Crystal	Space group	System	Theory	Ionization energy [eV]
InAl₂PAs₂ (010)	#8	t_film = 6.1 Å	DFT-PBEsol	5.32
Mg₂Hg₂ZnTe₅ (010)	#8	t_film = 4.5 Å	DFT-r2SCAN	5.63